Simulation summary

At the r²SCAN+rVV10 level, the reaction Mo(MeCp)(CO)2(NO) → O* + C8H7MoNO2* (Mo(MeCp)(CO)2(NO) = dicarbonyl(methylcyclopentadienyl)(nitrosyl)molybdenum) on clean Mo(110) (1.12 nm² cell) shows a N-O distance at the transition state (a bond that the reaction breaks) of 1.60 Å, a lower bound on the transition state's imaginary frequency of 498 cm-1 and a zero-point correction to the transition-state energy (relative to the separated reactants) of -0.11 eV. According to r²SCAN+rVV10, the reaction Mo(MeCp)(CO)2(NO) → O* + C8H7MoNO2* (Mo(MeCp)(CO)2(NO) = dicarbonyl(methylcyclopentadienyl)(nitrosyl)molybdenum) on bare C54-phase TiSi2(001) (1.57 nm² cell) (remark: other bonds change too; the slab has a lower form) has a N-O distance at the transition state (a bond that the reaction breaks) of 1.73 Å, a lower bound on the transition state's imaginary frequency of 420 cm-1 and a zero-point correction to the transition-state energy (relative to the separated reactants) of -0.05 eV.